DFT results

A Ru atom (bonded to 10 C) of intact adsorbed RuCp2 on hydroxylated (-111) face of monoclinic-phase HfO2 bearing 2.3 terminal and 2.3 bridging OH groups per square nanometer (θ = 0.76 nm⁻²) was studied in HSE06 ΔSCF on r²SCAN+rVV10 geometries (remark: its lab check passed, but had no case like this; its calibration, in a metal, may not carry over; less sure for a transition metal in a compound), where its core-level Ru 3d5/2 binding energy (from the vacuum level of the adsorbate-free surface, calibrated to one measured line) equals 285.49 eV.
the NHNH adsorbate on the mixed molybdenum/nitrogen termination of beta-Mo2N(001) was studied in optB88-vdW//rev-vdW-DF2 (remark: the same calculation in rev-vdW-DF2 missed its lab check on binding energies), where its harmonic free energy of adsorption at 10 Pa (200 °C) equals -2.24 eV, its harmonic free energy of adsorption at 10 Pa (300 °C) equals -1.97 eV and its harmonic free energy of adsorption at 10 Pa (400 °C) equals -1.70 eV.
A Zn_Al center in alpha-Al2O3 in R-3c, #167 (μi = μi(pure element) for every species) was studied in r²SCAN with HSE06 band edges (remark: not checked against measurements), where its formation energy with Fermi level in mid gap equals 4.10 eV and its most stable charge with Fermi level in mid gap equals -1 e.
cyclo[C(CH3)(SiCl)CHCHCHCH] adsorbed on Sc/Si-terminated ScSi(010) (axes c < a < b) was studied in rev-vdW-DF2 (remark: this method missed its lab check; some starts fell apart, so it may be short-lived), where its formation energy (against CH4(g), SiH4(g), HCl(g) and H2(g)) equals 5.21 eV.